Formula	Space group	System	Functional	Remark	Maximum local spin moment [μB]
Rh$_{4}$CoSi$_{2}$	R-3m	magnetic ordering: 120° spiral	HSE12s	-	2.417
MnReIr8	P4/m	spins up-up-down	MS1	-	3.168
Mn$_{2}$HgS$_{2}$Te	I-4m2	-	HSE06 hybrid DFT	not the ground state	4.480
Cd$_{2}$CrAl$_{3}$O$_{8}$	R-3m	under +3.38% shear between [11-20] and [0001]	HLE17	-	3.070